Computed values

| compound | space group | case | method | result |
|---|---|---|---|---|
| GaN | - | S replacing N adjacent to Mn replacing Ga, charge +1, Cs symmetry, atom: the defect's S, with 3 Ga and 1 Mn as neighbours | r2SCAN meta-GGA | Einstein wavenumber ν̃_E in the stiffest direction with the remaining atoms held fixed 376 cm⁻¹; middle principal Einstein frequency of the atom with the rest of the lattice held fixed 368 cm⁻¹; single-atom vibrational frequency in the softest direction with all other atoms frozen 345 cm⁻¹ |
| AlN | - | Si replacing Al adjacent to S replacing N, charge 0, C1 but nearly Cs symmetry, atom: the defect's Si, with 3 N, 2 Al and 1 S as neighbours | r2SCAN meta-GGA | Einstein wavenumber ν̃_E in the stiffest direction with the remaining atoms held fixed 518 cm⁻¹; middle principal Einstein frequency of the atom with the rest of the lattice held fixed 504 cm⁻¹; single-atom vibrational frequency in the softest direction with all other atoms frozen 429 cm⁻¹ |
| hexagonal BN | - | C replacing B adjacent to C replacing B, at the measured lattice, charge +1, C2v symmetry, atom: the other of the defect's two C, with 3 N as neighbours | DFT (PBEsol) | Einstein wavenumber ν̃_E in the stiffest direction with the remaining atoms held fixed 1171 cm⁻¹ |
| 4H-SiC | P63mc | S on C's site, 4H polytype, charge +2, C3v symmetry, atom: the defect's S, with 4 Si as neighbours | HSE06 at r²SCAN's lattice | Einstein wavenumber ν̃_E in the stiffest direction with the remaining atoms held fixed 414 cm⁻¹ |
| monoclinic ZrO₂ | P2₁/c | Li replacing Zr, charge -3, C1 symmetry, atom: the defect's Li, with 4 O as neighbours | HSE06 at r²SCAN's lattice | Einstein wavenumber ν̃_E in the stiffest direction with the remaining atoms held fixed 383 cm⁻¹ |
| zinc-blende GaAs | F-43m | Cl on As's site, charge 0, C2v symmetry, atom: the defect's Cl, with 4 Ga as neighbours | HSE06 at r²SCAN's lattice | ω_E (stiffest axis, all other atoms clamped, 64-site cell, 1 k-point) 209 cm⁻¹ |
| hafnon (HfSiO₄) | - | Y replacing Hf adjacent to P replacing Si, charge -2, C1 symmetry, atom: the defect's P, with 3 O and 1 Si as neighbours | HSE06 at r²SCAN's lattice | Einstein wavenumber ν̃_E in the stiffest direction with the remaining atoms held fixed 751 cm⁻¹ |
| cubic diamond (C) | - | substitutional S adjacent to substitutional S, charge 0, C2h but nearly D3d symmetry, atom: the other of the defect's two S, with 1 S and 3 C as neighbours | r2SCAN meta-GGA | Einstein wavenumber ν̃_E in the stiffest direction with the remaining atoms held fixed 1010 cm⁻¹; middle principal Einstein frequency of the atom with the rest of the lattice held fixed 494 cm⁻¹; single-atom vibrational frequency in the softest direction with all other atoms frozen 473 cm⁻¹ |